Computed values

AgIn5Se8 (P-42m) was studied in HSE06 + SOC, where its intrinsic S_aa(600 K) equals -632 μV/K and its Seebeck coefficient along c at zero doping and T = 600 K equals -961 μV/K.
2H-NbLiS2 was studied in HSE06 + SOC, where its Seebeck coefficient along c at zero doping and T = 600 K equals -216 μV/K.
MoCr2Si6 (C222) was studied in HSE06 + SOC, where its intrinsic Seebeck coefficient at 600 K equals 133 μV/K and its intrinsic Seebeck coefficient at 900 K equals 181 μV/K.
Within HSE06 + SOC, orthorhombic BiZnBa2Sb (Cmc2_1) is found to have an intrinsic S_aa(900 K) of -5 μV/K.
Within r2SCAN + SOC, tetragonal Sn2Ba3 (P4_32_12) (remark: The undoped crystal's own electrons and holes change the coefficient by 10 μV/K or more up to 10¹⁹ per cm³ at 600 K and up to 10²⁰ at 900 K, and the second set's often at heavier doping and lower temperature too. Those values, of which some even have their sign reversed, hang on the gap, and on giving electrons and holes the same relaxation time. r2SCAN usually makes a gap too narrow. HSE06 gives these bands a gap of 0.71 eV) is found to have an intrinsic S_aa(600 K) of -167 μV/K, a Seebeck coefficient along c at zero doping and T = 600 K of -106 μV/K and a Seebeck coefficient along c at zero doping and T = 900 K of -96 μV/K.
orthorhombic PbCa3H2 (Cmcm) was studied in r2SCAN + SOC (remark: The undoped crystal's own electrons and holes change the coefficient by 10 μV/K or more up to 10¹⁸ per cm³ at 300 K, up to 10¹⁹ at 600 K and up to 10¹⁹ at 900 K, and the second set's often at heavier doping and lower temperature too. Those values hang on the gap, and on giving electrons and holes the same relaxation time. r2SCAN usually makes a gap too narrow. HSE06 gives these bands a gap of 0.26 eV), where its Seebeck coefficient along c at zero doping and T = 300 K equals -282 μV/K, its Seebeck coefficient along c at zero doping and T = 600 K equals -211 μV/K and its Seebeck coefficient along c at zero doping and T = 900 K equals -184 μV/K.
D023 HfAl3 (I4/mmm) was studied in r2SCAN + SOC (remark: The undoped crystal's own electrons and holes change the coefficient by 10 μV/K or more up to 10²¹ per cm³ at 300 K, up to 10²¹ at 600 K and up to 10²¹ at 900 K, and the second set's often at heavier doping and lower temperature too. Those values, of which some even have their sign reversed, hang on the overlap, and on giving electrons and holes the same relaxation time), where its intrinsic S_aa(300 K) equals 2 μV/K, its intrinsic S_aa(600 K) equals 2 μV/K and its intrinsic S_aa(900 K) equals 0 μV/K.
Within r2SCAN + SOC, orthorhombic In4Cu3Sr8N5 (Immm) (remark: The undoped crystal's own electrons and holes change the coefficient by 10 μV/K or more up to 10²⁰ per cm³ at 300 K, up to 10²¹ at 600 K and up to 10²¹ at 900 K, and the second set's often at heavier doping and lower temperature too. Those values, of which some even have their sign reversed, hang on the overlap, and on giving electrons and holes the same relaxation time. r2SCAN can close a real gap) is found to have an intrinsic Seebeck coefficient at room temperature of -10 μV/K, an intrinsic Seebeck coefficient at 600 K of -4 μV/K and an intrinsic Seebeck coefficient at 900 K of 8 μV/K.
Within r2SCAN + SOC, trigonal Mo2TiSe4S2 (P3m1) (remark: The undoped crystal's own electrons and holes change the coefficient by 10 μV/K or more up to 10²⁰ per cm³ at 300 K, up to 10²⁰ at 600 K and up to 10²¹ at 900 K, and the second set's often at heavier doping and lower temperature too. Those values, of which some even have their sign reversed, hang on the overlap, and on giving electrons and holes the same relaxation time. r2SCAN can close a real gap. HSE06 gives these bands a gap of 0.05 eV) is found to have a Seebeck coefficient along c at zero doping and T = 300 K of -20 μV/K, a Seebeck coefficient along c at zero doping and T = 600 K of 172 μV/K and a Seebeck coefficient along c at zero doping and T = 900 K of 217 μV/K.
Within HSE06 + SOC, monoclinic Ni2BaS4 (P2_1/m) is found to have an intrinsic Seebeck coefficient at 900 K of -305 μV/K.
hexagonal BeNaSb (P6_3/mmc) was studied in HSE06 + SOC, where its intrinsic S_aa(600 K) equals 427 μV/K.
Within HSE06 + SOC, rhombohedral Sb2SiTe4 (R-3m) is found to have an intrinsic Seebeck coefficient at 600 K of 56 μV/K.